Calculations on H_i-Al_Ge in hexagonal GeO2 (charge 0, C1 symmetry, local vibrational mode: the 5th highest of 6, in a phonon gap) with DFT (r2SCAN) (remark: may lie within the host's longitudinal optical band) yield a fraction of the mode's kinetic energy localized on the defect's Al atom of 0.35, a proportion of the vibrational mode's kinetic energy carried by an O neighbour 1.72 Å away from the Al of the defect (greater share of 2 such neighbours) of 0.13, a mode kinetic energy fraction on O at 1.72 Å from the defect Al atom (lower value of 2 such neighbors) of 0.12, a fractional contribution of a nearby germanium atom to the kinetic energy of the mode (greater of 2 such contributions) of 0.10, a mode kinetic energy fraction on the smaller contributor of 2 nearby Ge atoms of 0.08 and a normalized kinetic energy distribution (KED) weight in the mode for a neighboring O atom 1.73 Å away from the defect's Al of 0.06.
Calculations on H_i-Si_Y in cubic O3Y2 (charge +2, C1 symmetry, local vibrational mode: the 2nd highest of 7, a bend or wag of H across its bond to O) with DFT (r2SCAN) yield a fraction of the mode's kinetic energy localized on the defect's H atom of 0.91, a normalized kinetic energy distribution (KED) weight in the mode for a neighboring O atom 0.99 Å away from the defect's H of 0.05 and an angle of the mode eigenvector to a ⟨100⟩ axis at the defect's hydrogen atom of 22 degrees.
Calculations on N_i-B_Ga in GaN (charge +3, Cs symmetry, local vibrational mode: the 6th highest of 13) with DFT (r2SCAN) (remark: may lie within the host's longitudinal optical band) yield a fraction of the mode's kinetic energy localized on the defect's N atom of 0.54, a normalized kinetic energy distribution (KED) weight in the mode for a neighboring N atom 1.45 Å away from the defect's B of 0.17, a normalized kinetic energy distribution (KED) weight in the mode for a neighboring N atom 1.46 Å away from the defect's B of 0.09, a fractional contribution to the mode kinetic energy from the greater contributor of 2 nitrogen atoms 1.32 Å from the defect's nitrogen of 0.05, a fraction of the mode's kinetic energy on an N atom 1.32 Å from the defect N (smaller fraction of 2 such atoms) of 0.05 and a fraction of the mode's kinetic energy localized on the defect's B atom of 0.02.
With DFT (r2SCAN), we obtain for N on P's site next to Zn on Ga's site in zinc-blende GaP in F-43m (charge -1, C3v symmetry, local vibrational mode: the highest of 2, 2-fold degenerate) a fraction of the mode's kinetic energy localized on the defect's N atom of 0.92.
With DFT (r2SCAN), we obtain for H_i-Zr_La in hexagonal La2O3 in P-3m1 (charge 0, C1 but nearly Cs symmetry, local vibrational mode: the highest of 5) (remark: the structure may be metastable in r2SCAN) a fraction of the mode's kinetic energy localized on the defect's H atom of 0.97 and an angle of the mode eigenvector to the crystallographic c axis at the defect's hydrogen atom of 89 degrees.
With DFT (r2SCAN), we obtain for C on Si's site next to F on C's site in 4H-SiC in P63mc (4H polytype, charge +2, Cs symmetry, local vibrational mode: the 3rd highest of 3, mostly of atoms other than the defect's C and F, in a phonon gap) a fractional contribution of a nearby carbon atom to the kinetic energy of the mode (greater of 2 such contributions) of 0.20, a mode kinetic energy fraction on the largest contributor of the 3 C neighbors 1.57 Å from the defect's C of 0.19, a fraction of the mode's kinetic energy on one C atom 1.57 Å from the defect C (2nd largest among 3 such atoms) of 0.19, a 3rd largest fractional contribution to the kinetic energy of the mode among the 3 carbon atoms 1.57 Å from the defect's carbon atom of 0.08 and a mode kinetic energy fraction on the smaller contributor of 2 nearby C atoms of 0.07.
With DFT (r2SCAN), we obtain for Si_In-Mg_In in c-In2O3 (charge 0, C1 symmetry, local vibrational mode: the 6th highest of 6 found about its light atoms, in a phonon gap) (remark: the structure may be metastable in r2SCAN; further local modes may be missing; may lie within the host's longitudinal optical band) a normalized kinetic energy distribution (KED) weight in the mode for a neighboring O atom 2.14 Å away from the defect's Mg of 0.04, a normalized kinetic energy distribution (KED) weight in the mode for a neighboring O atom 2.12 Å away from the defect's Mg of 0.04, a mode kinetic energy fraction on O at 1.69 Å from the defect Si atom (lower value of 2 such neighbors) of 0.03, a normalized kinetic energy distribution (KED) weight in the mode for a neighboring O atom 2.11 Å away from the defect's Mg of 0.02 and a normalized kinetic energy distribution (KED) weight in the mode for a neighboring O atom 2.06 Å away from the defect's Mg of 0.02.
Calculations on Ga on Ge's site next to interstitial H in diamond-cubic Ge in Fd-3m (at the measured lattice, charge 0, Cs but nearly C3v symmetry, local vibrational mode: the 2nd highest of 3) with DFT (r2SCAN) (remark: less sure, as it changed much with one k-point) yield a fraction of the mode's kinetic energy localized on the defect's H atom of 0.39, a fraction of the mode's kinetic energy on a Ga atom 1.70 Å from the defect's H atom of 0.16, a fractional contribution of a nearby germanium atom to the kinetic energy of the mode (greater of 2 such contributions) of 0.09, a mode kinetic energy fraction on the smaller contributor of 2 nearby Ge atoms of 0.08, a fraction of the mode's kinetic energy on a Ge atom 1.57 Å from the defect's H atom of 0.04 and an angle of the mode eigenvector to a ⟨110⟩ axis at the defect's hydrogen atom of 13 degrees.
With DFT (r2SCAN), we obtain for Sc_Hf-C_O in HfO2 in Pca2_1 (charge +2, at a 3-fold site of O, C1 symmetry, local vibrational mode: the 2nd highest of 2, an asymmetric O-C-O stretch) a fraction of the mode's kinetic energy localized on the defect's C atom of 0.59, a normalized kinetic energy distribution (KED) weight in the mode for a neighboring O atom 1.41 Å away from the defect's C of 0.20 and a normalized kinetic energy distribution (KED) weight in the mode for a neighboring O atom 1.40 Å away from the defect's C of 0.14.
Calculations on Cl on S's site next to O on S's site in 2H-MoS2 in P63/mmc (2H polytype, at the measured lattice, charge 0, Cs symmetry, local vibrational mode: the 3rd highest of 3) with DFT (r2SCAN) (remark: may lie within the host's longitudinal optical band) yield a fraction of the mode's kinetic energy localized on the defect's O atom of 0.88, a fraction of the mode's kinetic energy on a Mo atom 2.06 Å from the defect's O atom (larger fraction of 2 such atoms) of 0.05, a mode KE fraction on one Mo at 2.06 Å from defect O (lower of 2 values) of 0.05 and an angle of the mode eigenvector to the crystallographic c axis at the defect's oxygen atom of 87 degrees.
Calculations on O_i-O_i in monoclinic Ga2O3 (charge 0, at a 3-fold site of O, C1 but nearly Cs symmetry, local vibrational mode: the 2nd highest of 2, mainly a stretch of O-O) with DFT (r2SCAN) yield a fractional contribution to the kinetic energy of the mode from one oxygen atom located 1.47 Å from the defect oxygen of 0.54 and a proportion of the vibrational mode's kinetic energy carried by the other atom of the defect's O pair of 0.42.
Calculations on H_i-Ti_Hf in HfO4Zr in Pc (polar orthorhombic phase, Hf and Zr in alternate (001) planes, charge -3, C1 symmetry, local vibrational mode: the highest of 3) with DFT (r2SCAN) yield a fraction of the mode's kinetic energy localized on the defect's H atom of 0.98.
Calculations on N_i-Y_Al in AlN (charge -1, Cs symmetry, local vibrational mode: the highest of 2) with DFT (r2SCAN) yield a fraction of the mode's kinetic energy localized on the defect's N atom of 0.45, a fractional contribution to the kinetic energy of the mode from one nitrogen atom located 1.49 Å from the defect nitrogen of 0.45, a normalized kinetic energy distribution (KED) weight in the mode for a neighboring Al atom 1.75 Å away from the defect's N of 0.04, a fractional contribution to the mode kinetic energy from an Al atom in the neighbourhood of the defect of 0.04 and an angle of the mode eigenvector to the crystallographic c axis at the defect's nitrogen atom of 80 degrees.
With DFT (r2SCAN), we obtain for H_i-Be_Ga in CuAu-I ordered As2GaIn (In and Ga in alternate (001) planes (the real alloy is mostly random), charge 0, Cs symmetry, local vibrational mode: the highest of 6, mainly a stretch of As-H) (remark: the cell may be too small) a fraction of the mode's kinetic energy localized on the defect's H atom of 0.99 and an angle of the mode eigenvector to the crystallographic c axis at the defect's hydrogen atom of 52 degrees.
With DFT (r2SCAN), we obtain for H_i-As_B in zinc-blende AsB (charge 0, C3v symmetry, local vibrational mode: the highest of 2, mainly a stretch of As-H) a fraction of the mode's kinetic energy localized on the defect's H atom of 0.99 and an angle of the mode eigenvector to a ⟨111⟩ axis at the defect's hydrogen atom of 0 degrees.
Calculations on P_Te-Ag_Cd in CdTe (charge +2, Cs symmetry, local vibrational mode: the 3rd highest of 4) with DFT (r2SCAN) (remark: the structure may be metastable in r2SCAN) yield a fraction of the mode's kinetic energy localized on the defect's P atom of 0.80, a fraction of the mode's kinetic energy on a Te atom 2.58 Å from the defect's P atom (larger fraction of 2 such atoms) of 0.09, a mode KE fraction on one Te at 2.58 Å from defect P (lower of 2 values) of 0.09 and an angle of the mode eigenvector to a ⟨111⟩ axis at the defect's phosphorus atom of 21 degrees.